First-principles data

HSE06 on r2SCAN geometries run on amorphous indium gallium zinc oxide with an atomic ratio of In:Ga:Zn = 2:1:3, O atom (bonded to 2 In, 1 Ga and 1 Zn; to 2 In and 1 Zn without the defect; 2.82 Å from the defect) at interstitial H (charge -1; as a hydroxyl; nearest metals Zn at 2.3 Å, In at 2.5 Å, Zn at 2.6 Å, In at 2.8 Å and In at 2.8 Å) (remark: such values missed their lab check; a learned potential made the glass; it may ionize in a larger cell; metals trap two of the electrons, and in HSE06 such forms are almost never as stable as charge +1) finished: ¹⁷O quadrupolar coupling constant C_Q = -2.45 MHz
LAK on r2SCAN geometries run on non-crystalline In-Ga oxide of metal composition In:Ga = 1:5, O atom (of a hydroxyl; neighbours Ga at 1.83 Å (which has 4 O); H at 0.983 Å; 0.98 Å from the defect) at interstitial H (charge -1; as a hydroxyl; nearest metals Ga at 2.3 Å, Ga at 2.5 Å, Ga at 2.6 Å, Ga at 2.7 Å and Ga at 2.7 Å) (remark: such values missed their lab check; a learned potential made the glass; metals trap two of the electrons, and in HSE06 such forms are almost never as stable as charge +1; includes a lasting rearrangement of the glass; the sign means little, as η is near 1) finished: ¹⁷O quadrupolar coupling constant C_Q = -5.84 MHz, asymmetry parameter η of the electric field gradient tensor = 0.96
r²SCAN run on non-crystalline In-Zn oxide of metal composition In:Zn = 1:3, O atom (bonded to 1 In and 3 Zn at 1.95 to 2.12 Å) (the lower in coupling of 2 such), non-defective cell, melt-quench realization 6 (remark: such values missed their lab check; a learned potential made the glass) finished: ¹⁷O quadrupolar coupling constant C_Q = -2.64 MHz, asymmetry parameter η of the electric field gradient tensor = 0.70
HSE06 on r2SCAN geometries run on amorphous In2O3, O atom (bonded to 4 In; 3.67 Å from the defect) at interstitial H (charge -1; as H on metal; nearest metals In at 1.9 Å, In at 2.0 Å, In at 2.8 Å, In at 3.3 Å and In at 3.6 Å) (remark: such values missed their lab check; a learned potential made the glass; usually not the lowest form at this charge; the sign means little, as η is near 1) finished: ¹⁷O quadrupolar coupling constant C_Q = -1.30 MHz
r²SCAN run on amorphous In-Ga-Zn oxide (In:Ga:Zn = 1:4:1), O atom (bonded to 1 In and 2 Ga; 2.61 Å from the defect) at an O vacancy holding one H (charge -1; as H on metal; the missing O was bonded to 1 In and 2 Ga; nearest metals In at 1.8 Å, Ga at 1.8 Å, Ga at 2.4 Å, Ga at 3.2 Å and Ga at 3.3 Å) (remark: such values missed their lab check; a learned potential made the glass; metals trap two of the electrons, and in HSE06 such forms are almost never as stable as charge +1) finished: ¹⁷O quadrupolar coupling constant C_Q = 5.00 MHz, asymmetry parameter η of the electric field gradient tensor = 0.73
r²SCAN run on non-crystalline Ga-Zn oxide of metal composition Ga:Zn = 2:1, O atom (bonded to 2 Ga and 1 Zn; 2.60 Å from the defect) at an O vacancy holding two H (charge 0; as two H on metals; the missing O was bonded to 2 Ga and 1 Zn; nearest metals Ga at 1.7 Å, Zn at 1.8 Å, Ga at 2.1 Å, Ga at 3.0 Å and Ga at 3.3 Å) (remark: such values missed their lab check; a learned potential made the glass) finished: ¹⁷O quadrupolar coupling constant C_Q = 5.00 MHz, asymmetry parameter η of the electric field gradient tensor = 0.84
LAK on r2SCAN geometries run on amorphous indium gallium zinc oxide with an atomic ratio of In:Ga:Zn = 2:3:1, O atom (bonded to 3 Ga; 3.78 Å from the defect) at interstitial H (charge -1; as a hydroxyl; nearest metals Ga at 2.4 Å, Zn at 2.6 Å, In at 2.8 Å, Ga at 3.0 Å and Ga at 3.1 Å) (remark: such values missed their lab check; a learned potential made the glass; metals trap two of the electrons, and in HSE06 such forms are almost never as stable as charge +1; includes a lasting rearrangement of the glass) finished: ¹⁷O quadrupolar coupling constant C_Q = 5.15 MHz
r²SCAN run on amorphous In-Ga oxide (In:Ga = 3:1), O atom (bonded to 3 In and 1 Ga; 3.00 Å from the defect) at an O vacancy holding one H (charge +1; as H on metal; the missing O was bonded to 4 In; nearest metals In at 2.2 Å, In at 2.4 Å, In at 2.6 Å, In at 2.7 Å and Ga at 2.9 Å) (remark: such values missed their lab check; a learned potential made the glass) finished: ¹⁷O quadrupolar coupling constant C_Q = 1.76 MHz, asymmetry parameter η of the electric field gradient tensor = 0.65
r²SCAN run on non-crystalline In-Zn oxide of metal composition In:Zn = 1:5, O atom (bonded to 4 Zn; 3.18 Å from the defect) at an O vacancy (charge 0; the missing O was bonded to 4 Zn; nearest metals Zn at 1.6 Å, Zn at 1.7 Å, Zn at 1.8 Å, Zn at 2.0 Å and Zn at 3.4 Å) (remark: such values missed their lab check; a learned potential made the glass) finished: ¹⁷O quadrupolar coupling constant C_Q = -1.79 MHz, asymmetry parameter η of the electric field gradient tensor = 0.85
HSE06 on r2SCAN geometries run on non-crystalline Ga-Zn oxide of metal composition Ga:Zn = 1:5, O atom (bonded to 1 Ga and 3 Zn; 3.46 Å from the defect) at an O vacancy with one H 2.3 Å away (charge -1; as H on metal; the missing O was bonded to 2 Ga and 1 Zn; the metals nearest to the vacant site are Ga at 1.6 Å, Ga at 1.8 Å, Zn at 2.5 Å, Zn at 2.9 Å and Zn at 3.3 Å) (remark: such values missed their lab check; a learned potential made the glass; metals trap two of the electrons, and in HSE06 such forms are almost never as stable as charge +1; the sign means little, as η is near 1) finished: ¹⁷O quadrupolar coupling constant C_Q = 2.65 MHz
LAK on r2SCAN geometries run on non-crystalline In-Ga oxide of metal composition In:Ga = 2:1, O atom (bonded to 3 In; 2.78 Å from the defect) at an O vacancy (charge 0; the missing O was bonded to 3 In; nearest metals In at 1.6 Å, In at 1.9 Å, In at 2.3 Å, In at 3.3 Å and In at 3.5 Å) (remark: such values missed their lab check; a learned potential made the glass) finished: ¹⁷O quadrupolar coupling constant C_Q = 5.42 MHz
r²SCAN run on non-crystalline In-Zn oxide of metal composition In:Zn = 2:1, O atom (bonded to 2 In and 2 Zn; 3.59 Å from the defect) at an O vacancy (charge +2; the missing O was bonded to 2 In and 1 Zn; nearest metals In at 2.1 Å, Zn at 2.4 Å, In at 3.0 Å, Zn at 3.0 Å and In at 3.2 Å) (remark: such values missed their lab check; a learned potential made the glass; includes a lasting rearrangement of the glass) finished: ¹⁷O quadrupolar coupling constant C_Q = 2.19 MHz, asymmetry parameter η of the electric field gradient tensor = 0.18
r²SCAN run on amorphous Ga-Zn oxide (Ga:Zn = 1:2), O atom (bonded to 4 Zn; 3.65 Å from the defect) at an O vacancy (charge +2; the missing O was bonded to 4 Zn; nearest metals Zn at 1.9 Å, Zn at 2.1 Å, Zn at 2.4 Å, Zn at 3.0 Å and Zn at 3.3 Å) (remark: such values missed their lab check; a learned potential made the glass) finished: ¹⁷O quadrupolar coupling constant C_Q = 1.87 MHz, asymmetry parameter η of the electric field gradient tensor = 0.34
r²SCAN run on amorphous indium gallium zinc oxide with an atomic ratio of In:Ga:Zn = 3:2:1, O atom (neighbours In at 2.02 Å (which has 4 O), In at 2.09 Å (5 O), In at 2.16 Å (5 O); 2.61 Å from the defect) at an O vacancy (charge 0; the missing O was bonded to 1 In, 1 Ga and 1 Zn; nearest metals Zn at 1.6 Å, Ga at 1.6 Å, In at 2.2 Å, Ga at 3.2 Å and Ga at 3.7 Å) (remark: such values missed their lab check; a learned potential made the glass) finished: ¹⁷O quadrupolar coupling constant C_Q = 4.91 MHz, asymmetry parameter η of the electric field gradient tensor = 0.43
LAK on r2SCAN geometries run on non-crystalline In-Zn oxide of metal composition In:Zn = 1:1, O atom (bonded to 1 In and 3 Zn; 3.87 Å from the defect) at an O vacancy with one H 2.0 Å away (charge -1; as H on metal; the missing O was bonded to 3 In and 1 Zn; the metals nearest to the vacant site are Zn at 1.5 Å, In at 2.0 Å, In at 2.3 Å, In at 2.8 Å and In at 3.0 Å) (remark: such values missed their lab check; a learned potential made the glass; it may ionize in a larger cell; metals trap two of the electrons, and in HSE06 such forms are almost never as stable as charge +1) finished: ¹⁷O quadrupolar coupling constant C_Q = -2.45 MHz
r²SCAN run on amorphous indium gallium zinc oxide with an atomic ratio of In:Ga:Zn = 10:1:1, O atom (of a hydroxyl; neighbours In at 2.15 Å (which has 5 O), In at 2.16 Å (5 O), In at 2.33 Å (6 O); H at 0.968 Å; 0.97 Å from the defect) at interstitial H (charge +1; as a hydroxyl; nearest metals In at 2.7 Å, In at 2.7 Å, In at 2.9 Å, Zn at 3.1 Å and In at 3.1 Å) (remark: such values missed their lab check; a learned potential made the glass) finished: ¹⁷O quadrupolar coupling constant C_Q = -6.98 MHz, asymmetry parameter η of the electric field gradient tensor = 0.65